Computed values

Q: What does r2SCAN+rVV10 give for SnPtSe (P2₁3)?
A: The calculated density is 10.47 g/cm3, the decomposition energy ΔE_d (compound minus competing phases) is 8 meV per atom and the E_coh per atom is 4.74 eV per atom.